DFT results

## β-Ga2O3 (C2/m) with Ta on 2.5% of the Ga sites (9.5×10²⁰ cm⁻³), periodic array of neutral dopants, site beside 6 O, at the undoped r2SCAN lattice, site symmetry m, no spin-orbit coupling
r²SCAN results
remark: the same calculation in HSE06 missed its lab check
Fermi level with the valence band maximum set to zero: 4.064 eV
absorption-edge blueshift: 1.105 eV
optical m* for n-type carriers: 0.438 m₀
Drude plasma frequency: 1.73 eV